First-principles data

| formula | space group | case | method | heat of formation [eV/atom] |
|---|---|---|---|---|
| AlInZn2SeS4 | R3m | - | optB86b-vdW | -0.77 |
| WVN3 | P63mc | - | r²SCAN | -0.39 |
| PtGa2 | P4/n | - | r²SCAN | -0.56 |
| SnTi3Ho | P-3 | - | r²SCAN | -0.07 |
| V2TaZrSe6 | P21/m | - | r2SCAN+rVV10 | -1.10 |
| MgZr2Fe2 | P4/mbm | - | r²SCAN | 0.02 |
| α-bismuth triborate | - | - | r²SCAN | -2.29 |
| NbTa2NiN4 | Pnnm | - | r²SCAN | -0.91 |
| Bi3Sn2Sc | Pm | no spin | r2SCAN+rVV10 | -0.21 |
| Au2SbSe3 | C2/m | no spin | r2SCAN+rVV10 | -0.10 |
| Sc2WO5 | Pbca | - | r²SCAN | -3.14 |
| BiCuC2O6 | P21/c | - | r2SCAN+rVV10 | -1.27 |
| Li2B3O4N | Cmc21 | - | r2SCANh | -2.27 |
| RhLaSb | Pnma | - | r²SCAN | -1.10 |
| Ba2MgMn3N4 | P-6m2 | - | r²SCAN | -0.50 |
| NiCoMn2As2 | R3m | - | r²SCAN | -0.33 |
| LiKS | P4/nmm | - | r2SCAN+rVV10 | -1.44 |
| Ba2Sr2BeO5 | P-1 | - | r²SCAN | -2.87 |
| Mg2Pd2H | Cmce | - | r²SCAN | -0.55 |
| ordered Sr0.2Ca0.8O | I4/m | - | r²SCAN | -3.15 |
| MnCr3Si4 | R3 | - | r²SCAN | -0.21 |
| PdNi3Cr3 | P4/mmm | - | r²SCAN | 0.00 |
| CuNbSiSb | P2 | - | r2SCAN+rVV10 | -0.32 |
| Sc2WTe5 | P63/mmc | - | r2SCAN+rVV10 | -0.78 |